First-principles data

According to DFT-PBE, hexagonal ZrRhGa intermetallic (P-62m) has a density of 8.51 g cm⁻³, a ΔE vs. competing phases of -33 meV atom⁻¹, a crystal binding energy relative to isolated atoms of 5.68 eV per atom and an electronic DOS g(EF) of 0.71 per eV per atom. At the r2SCAN+rVV10 level, triclinic SnO(OH)2 (P1) shows a density of 4.47 g cm⁻³, a ΔE vs. competing phases of 90 meV atom⁻¹ and a crystal binding energy relative to isolated atoms of 4.17 eV per atom. At the DFT-r2SCAN level, tetragonal Cu7TlSn intermetallic (P4/nmm) shows a density of 9.11 g cm⁻³, a crystal binding energy relative to isolated atoms of 3.58 eV per atom and an electronic DOS g(EF) of 0.395 per eV per atom. According to r2SCAN+rVV10, monoclinic lithium silver palladium iodide (LiAgPdI6) (C2/c) has a density of 5.70 g cm⁻³, a ΔE vs. competing phases of 11 meV atom⁻¹ and a crystal binding energy relative to isolated atoms of 2.44 eV per atom.